* SiCl4 adsorbed on fluorinated α-Al2O3(1-102), with 8.2 terminal F and 8.2 bridging F per nm², coverage 0.82 per nm², reacted: split into SiCl3 (on F) and Cl (on Al), 1 Si-Cl bond opened: RPBE-D3//r2SCAN+rVV10 (remark: not checked against measurements; the surface is metastable, as it has a lower form; other products may be lower) adsorption energy of the reacted state relative to the gas-phase molecule (negative if exothermic) -1.43 eV
* gaseous GeMe2Br2, name: dibromodimethylgermane: binary-encounter-Bethe (BEB) theory on Hartree-Fock orbitals with an ωB97M-V threshold (remark: not checked against measurements) electron-impact total ionization cross section (TICS) at 100 eV 15.9 Å², electron-impact total ionization cross section (TICS) at 200 eV 12.0 Å², electron-impact total ionization cross section (TICS) at 500 eV 6.79 Å², electron-impact total ionization cross section (TICS) at 1000 eV 4.05 Å²
* polar o-HfO2 with 25% of the cations replaced by Zr, zero pressure, one Hf24Zr8O64 SQS: DFT-HSE06 calculated E_gap (counting any defect levels) 5.84 eV
* amorphous Si3N4 with 4.3 F and 4.3 NH per nm², reaction Ru(tmm)(CO)3 → RuC7H6O3* (in which the surface's Si-N bond parts; Ru(tmm)(CO)3 = tricarbonyl(trimethylenemethane)ruthenium), 1.16 nm² cell: r2SCAN+rVV10 (remark: this method missed its lab check on barriers; its edge-sharing tetrahedra may be unusually reactive; one patch of a glass that a learned potential made; the slab has a lower form) activation barrier relative to the adsorbed state 1.99 eV, saddle-point energy relative to the isolated reactants 1.31 eV
* interstitial C at the coincidence interface of Si-terminated CoSi2(111) with N-terminated WC-type TaN(0001), one solute atom per 0.86 nm², matched at 7:12 surface cells, rotated by 10.9°, TaN strained by -2.2% and -2.2%: RPBE (remark: the same calculation in r2SCAN missed its lab check; an idealized interface, with no sites tried inside the TaN; a lower structure may exist; the clean interface may be only metastable; a lower, rearranged form isn't counted; the conductor would break within itself first; the fracture surfaces are metastable) Rice-Wang ΔW_sep per solute, solute retained on the cleaved TaN surface (< 0 embrittling) 0.99 eV
* amorphous indium gallium oxide (2:1 In:Ga) with one O replaced by N, O site with Ga–O = 1.83 Å and In–O = 2.03, 2.11 Å before defect formation: HSE06 (relaxed in HSE06) (remark: a learned potential made the glass; not checked against measurements, and a related check on crystals missed; the RPA puts such levels lower in energy; one site in one model) (+/-) CTL below the CBM 0.48 eV
* HfZrO4 [Pc], Cu on Hf's site, polar orthorhombic phase, Hf and Zr in alternate (001) planes, charge -1, spin 1, about C1 symmetry, nucleus: O with 1 Cu at 2.01 Å, 1 Hf at 2.04 Å and 1 Zr at 2.16 Å, 2.01 Å from the atom with the most spin, mean of 2 alike: r2SCAN on HSE06 geometries (remark: in a test radical the isotropic part was over 25% off the all-electron value) isotropic hyperfine parameter a for ¹⁷O -29.5 MHz, ¹⁷O axial hyperfine parameter b with A∥ = a + 2b -13.1 MHz
* TiO2/HfO2 superlattice (anatase structure, (001) orientation), 1 and 1 cation planes in turn, stress-free, space group C2, the ideal anatase cell's axes a ≤ b, single domain at 0 K and fixed strain: DFT (LDA) (remark: the same calculation in r2SCAN+rVV10 missed its lab check; the cell is polar, so this may be a frozen ferroelectric's response) relative permittivity perpendicular to the layers, evaluated between ±1 MV/cm 22.2, induced polarization P_ind (1 MV/cm, E ⊥ layers) 1.88 μC cm⁻², energy storage density at 1 MV/cm perpendicular to the layers 0.94 J/cm³
* wz-AlN with a cation-site La concentration of 16.7%, (0001) film, εxx = εyy = -1%, single SQS cell (Al40La8N48), single ferroelectric domain: r2SCAN+rVV10 (remark: not checked against measurements) stiffness coefficient C11 297 GPa, stiffness coefficient C12 145 GPa, stiffness coefficient C13 108 GPa, stiffness coefficient C33 324 GPa, stiffness coefficient C44 77 GPa
* shorted MIM capacitor with a wurtzite Al0.86Sc0.14N(0001) dielectric and Pt(111) electrodes, 8 cation monolayers, alloy ordered with zigzag chains of the minor cation, misfit taken up by straining the fcc Pt, atomically abrupt interfaces, no domain walls, numbering starts at the interface with negative polarization charge: r2SCAN+rVV10 (remark: not checked against measurements) average Bader charge of the cations in cation plane 7 2.32 e, average Bader charge of the cations in cation plane 8 2.28 e
* ZrO2 [Pca21], C on O's site, on the 4a site with 3 Zr + 1 O neighbours at a mean 2.23 Å: DD-RSH-CAM ZPL energy for electron capture by the +4 charge state 3.29 eV, structural relaxation energy after a defect of charge +4 captures an electron 1.55 eV, PL peak position for radiative electron capture by the +4 charge state 1.74 eV, FWHM at room temperature of the luminescence from electron capture by a centre of charge +4 0.88 eV
* reaction intermediate of WOF4 + AlCl3 → WOClF3 + AlCl2F (ligand exchange, gas phase), S = 0, new bonds formed and old bonds not yet broken: r2SCAN-D4//ωB97X-D3(BJ) (remark: not checked against measurements) ΔH_298 with respect to the isolated reactants -104.7 kJ/mol
* amorphous indium zinc oxide with an atomic In:Zn ratio of 1:5, O atom (bonded to 1 In and 3 Zn; 2.94 Å from the defect) (the lower in coupling of 2 such) at an O vacancy (charge 0; the missing O was bonded to 1 In and 4 Zn; nearest metals Zn at 1.7 Å, Zn at 1.7 Å, In at 2.3 Å, Zn at 2.3 Å and Zn at 2.4 Å): LAK on r2SCAN geometries (remark: such values missed their lab check; a learned potential made the glass; it may ionize in a larger cell) oxygen-17 quadrupolar coupling C_Q -2.53 MHz
* wurtzite InN [P63mc, #186], F_N, growth conditions Δμ_F = -3.76 eV and Δμ_N = -0.2 eV, measured from the elemental solids or gases: r2SCAN with HSE06 band edges + a hydrogenic model with r2SCAN's band mass (remark: an unsure finite-size correction; not checked against measurements) defect formation energy at the valence band maximum (q = +1) -1.16 eV, defect formation energy at the valence band maximum (q = 0) -0.49 eV
* pseudomorphic Pt on Rh(111), 1 monolayer: r2SCAN+rVV10 (remark: the slab's magnetism may be an artefact) surface work function 5.63 eV, shortest adlayer–Rh(substrate) interatomic distance, first adlayer 2.77 Å, average Bader charge of the first-layer atoms -0.13 e, top-layer spin magnetic moment per atom (Hirshfeld, absolute value) 0.02 μB, d-band center of the top layer relative to the Fermi level -2.73 eV
* amorphous indium zinc oxide with an atomic In:Zn ratio of 5:1, O atom (bonded to 4 In; 3.15 Å from the defect) at an O vacancy (charge 0; the missing O was bonded to 4 In; nearest metals In at 2.1 Å, In at 2.2 Å, In at 2.6 Å, In at 2.7 Å and Zn at 3.3 Å): DFT-r2SCAN (remark: not checked against measurements; a learned potential made the glass; the structure isn't a minimum in HSE06; with the core hole its sign may differ) O 1s binding energy shift in the initial-state approximation, relative to the O mean in the pristine film 0.58 eV, initial-state oxygen 1s core-electron binding energy minus that of the same atom without the defect 0.05 eV
* low-cristobalite SiO2(101) carrying 4.9 single silanol (≡Si–OH) sites per nm², etch step (*O)3SiF + HCOOH(g) → (*O)2SiF(OCHO) + *OH (HCOOH breaking the Si-O back bond), 1.63 nm² slab model: r2SCAN+rVV10 E_HOMO − E_vac of the slab before reaction -8.21 eV, position of the slab's lowest empty level prior to reaction, with the vacuum level set to zero -1.53 eV, Δμ⊥ per cell (initial surface → adsorbed products, outward positive) 0.06 e Å
* bare Cu(111) slab, reaction HfCp(NMe2)3 → C11H22HfN3* + H* (by C-H scission; HfCp(NMe2)3 = (cyclopentadienyl)tris(dimethylamido)hafnium) at a full inhibitor layer of 3-hexyne (bound by hexyne → C6H9* + ½ H2; 2.7 per nm²), less one molecule per cell,, surface cell area 1.48 nm², p = 10 Pa: transition-state theory on rev-vdW-DF2//r2SCAN+rVV10 (remark: not checked against measurements; an unconfirmed saddle; assumes that the H is carried off; the inhibitors move aside, over an unknown barrier; with estimated vibrations) log10(net TOF / s⁻¹) at 150 °C, without competing reactions -4.9, log10(net TOF / s⁻¹) at 250 °C, without competing reactions -4.5, log10(net TOF / s⁻¹) at 350 °C, without competing reactions -4.1
* one Pb atom on free-standing monolayer h-BN with a Stone-Wales defect, where it lands from above, in a periodic sheet of 72 atoms: r2SCAN+rVV10 (remark: the atom heals the defect) E_HOMO − E_vac (atom side) -4.77 eV, lowest unoccupied level relative to vacuum on the atom side -2.47 eV
* one Ar atom on free-standing monolayer h-BN with a divacancy, at the transition state for passing through: r2SCAN+rVV10 (remark: bonds of the sheet break open) calculated Γ-point energy gap Eg in a supercell with 70 sheet atoms 2.80 eV
* gas-phase ion-pair formation e⁻ + CMe4 → tBu⁺ + CH3⁻ + e⁻, parent molecule: neopentane: ωB97M-V//ωB97X-D3(BJ) (remark: not checked against measurements) thermochemical reaction threshold ΔE(0 K) 10.22 eV
* H-passivated Si(001)-2×1, except at the reaction site, with a single subsurface P atom just below that site, reaction Cl* + H* → HCl(g) (recombinative desorption) at the two atoms of one dimer (Si-Cl and Si-H), lateral cell area of 2.36 nm²: r2SCAN+rVV10 zero-point correction to the activation barrier -0.12 eV, ZPE correction to the reaction energy, with separated products as the final state -0.08 eV
* an isolated pair of neutral Ta and Re atoms, lowest electronic state found, head-on collision, by centre-of-mass energy: scalar-relativistic Hartree-Fock (remark: not checked against measurements; lacks spin-orbit coupling, which matters here) apsis of the collision at 3 eV 1.911 Å, apsis of the collision at 10 eV 1.651 Å, apsis of the collision at 30 eV 1.431 Å, apsis of the collision at 100 eV 1.195 Å
* reaction Ru(cymene)(chd)* → Ru(cymene)* + chd* on Ru(10-15), chd: 1,3-cyclohexadiene, cymene: p-cymene: r2SCAN+rVV10//rev-vdW-DF2 (remark: this method puts whole depositions too far uphill) ΔE of reaction with adsorbates at infinite separation -0.89 eV
* wurtzite AlN with Zn on 12.5% of the cation sites and Zr on 12.5% of the cation sites, stress-free, one quasi-random Al36Zn6Zr6N48 cell: DFT-HSE06 (remark: the same calculation in r2SCAN+rVV10 missed its lab check) εxx^∞ (x ⊥ c) 4.75, high-frequency dielectric constant parallel to the c axis 4.97
* amorphous gallium zinc oxide with an atomic Ga:Zn ratio of 2:1, O atom (bonded to 2 Ga and 1 Zn at 1.81 to 1.99 Å) (the 3rd highest in coupling of 3 such), non-defective cell, melt-quench realization 1: HSE06 on r2SCAN geometries (remark: such values missed their lab check; a learned potential made the glass) oxygen-17 quadrupolar coupling C_Q 5.53 MHz
* Cl-saturated Si(100)-2×1 (two Cl per dimer, one on each Si), band of the Si-Cl stretch of Cl bonded to Si (mixed with the motion of the slab's own bonds; the lower in wavenumber of 2 such; 7 modes per cell), A_cell = 1.2 nm²: r2SCAN+rVV10 (remark: not checked against measurements; this method's intensities are noisy on Si and Ge, and weak ones by twofold or more) IIR per cell (E ⊥ surface) 0.0 km/mol
* gaseous GeH2Cl⁺, singlet, cation of: chlorogermyl radical: ωB97X-D3(BJ) vibrational zero-point energy 0.445 eV
* tetragonal PbTiO3 [P4mm], Fe on Ti's site: DFT-r2SCAN Bader charge on Fe for defect charge state q = +1 1.93 e, Bader charge on Fe for defect charge state q = -1 1.80 e, Bader charge on Fe for defect charge state q = -2 1.56 e
* Rh2Ga9 [P21/c], r2SCAN structure, axes b < a < c: PBEsol + Boltzmann transport with a constant mean free path (remark: not checked against measurements) relative resistivity change in a transverse magnetic field (orbital effect, averaged over three axes, B times mean free path of 100 T nm) 3.8 %, relative resistivity change in a transverse magnetic field (orbital effect, averaged over three axes, B times mean free path of 1000 T nm) 69 %, longitudinal orbital MR ratio [ρ(B) − ρ(0)]/ρ(0) at Bℓ = 100 T nm, three-axis mean 1.9 %, longitudinal orbital MR ratio [ρ(B) − ρ(0)]/ρ(0) at Bℓ = 1000 T nm, three-axis mean 29 %
* cyclic CH2CH2CH2CH2CH2CH adsorbed on the Co(0001) surface: rev-vdW-DF2 smallest bond length between C of the adsorbate and Co of the surface 2.10 Å, smallest bond length between H of the adsorbate and Co of the surface 1.76 Å, adsorbate C–H bond length 1.16 Å, maximum C-C bond length within the adsorbate 1.54 Å
* reaction Al(CH3CH(CH2)CH3)(iPr-amd)* → Al(iPr-amd)* + CH3CH(CH2)CH3* on Al/Co-terminated CoAl(110), iPr-amd: N,N'-diisopropylacetamidinate: rev-vdW-DF2 r(Al···C) of the scissile bond in the transition structure 3.36 Å, rigid-slab imaginary frequency at the first-order saddle point, given as a positive number 35 1/cm, q_Bader(ads) at the TS 0.46 e, zero-point vibrational energy correction to the forward reaction barrier -0.04 eV